| compound | system | theory | remark | log10 of the reactive sticking coefficient at 300 °C, neglecting site blocking by the layer |
|---|---|---|---|---|
| the reaction (CH3)2NNH2* → CH3N(CH2)NH2* + H* on Ru(0001) precovered with 3.1 Me-amd per nm² | 1.59 nm² cell, Me-amd: N,N'-dimethylacetamidinate | harmonic transition-state theory on r2SCAN+rVV10//rev-vdW-DF2 | the same calculation in rev-vdW-DF2 missed its lab check on clean surfaces' barriers; any barrier to entering the layer is left out; may be too fast, as any rise to the separated fragments isn't counted | -3.8 |